Cs2Ga2As2O7 (Imm2) | r²SCAN | As–O nearest-neighbor distance: 1.77 angstrom | Ga–O nearest-neighbor distance: 1.80 angstrom | Cs–O nearest-neighbor distance: 2.95 angstrom
CCl₂N₂SrYb (Cm, monoclinic) | r²SCAN | formation energy relative to the convex hull: 24 meV/atom | cohesive energy of the solid: 5.12 eV/atom | ρ_calc: 4.50 g cm⁻³ | spin-orbit-corrected formation energy per atom: -1.736 eV/atom